hexagonal Mg-Zr-Sn compound MgZr₆Sn in P6̄m2 | r2SCAN | ΔHf -0.19 eV per atom
AgZnInTe3 in I-42d | DD-RSH-CAM with spin-orbit coupling | theoretical band gap 1.32 eV
trigonal PbTe₂ (lead telluride) in P3̄m1 | optB86b-vdW | D_calc 7.74 g/cm³ | energy relative to competing phases 185 meV atom⁻¹ | D(EF) 0.76 per eV per atom
monoclinic BaCrTeO₆ in C2 | r2SCAN | ΔHf -2.05 eV per atom
tetragonal BaY₂O₂ (barium yttrium oxide) in I4/mmm | r2SCAN+rVV10 | atomic volume 28.8 A^3/atom
monoclinic CuHgMn₂O₆ (copper mercury manganese oxide) in C2/m, temperature: 300 | r2SCAN+U (remark: without scattering by spins) | largest principal value of the r2SCAN+U BTE lattice thermal conductivity tensor at 300 K 24.66 W m-1 K-1 | r2SCAN+U BTE mean phonon thermal conductivity at 300 K neglecting phonon-isotope scattering 21.19 W m-1 K-1 | a-axis lattice thermal conductivity κ_lat at 300 K (r2SCAN+U, phonon BTE) 23.06 W m-1 K-1 | lattice thermal conductivity along the b axis at 300 K (BTE, r2SCAN+U) 22.35 W m-1 K-1 | lattice thermal conductivity along the c axis at 300 K (BTE, r2SCAN+U) 18.18 W m-1 K-1
rhombohedral Li-Pr-Cu compound Li₂Pr₂Cu₁₅ in R3̄m | r2SCAN | incompressibility 108 GPa
orthorhombic SrZn₂O₃ (strontium zinc oxide) in Immm | r2SCAN | net spin moment 0.00 μB per atom